Simulation summary

HSE06 hybrid DFT predicts that a (10-10) surface slab of Ti6SnSb2 (~12 Å thick, indexed on the ordered crystal's axes, outermost Ti replaced by Ta) has a theoretical E_g of 0.00 eV. DFT-LDA predicts that Ti3Mo2Pt [P4/mmm] has a theoretical E_g of 0.00 eV. DFT (PBEsol) gives Nb2MoSiGe [Pmc2_1] a theoretical E_g of 0.00 eV. HSE06 hybrid DFT predicts that the (1 1 0) surface plane of TiNbMnRu [P4mm] (film thickness 19.3 Å) has a theoretical E_g of 0.00 eV.